First-principles data

* c-BN, V_B–Si_B pair, charge 0, spin 1, about Cs symmetry, nucleus: B with 4 N at 1.50 to 1.58 Å, 3.09 Å from the atom with the most spin, mean of 2 alike: r2SCAN on HSE06 geometries ¹¹B quadrupolar coupling constant CQ -0.63 MHz, spin-up minus spin-down electron count in the atom's Voronoi cell -0.008 electrons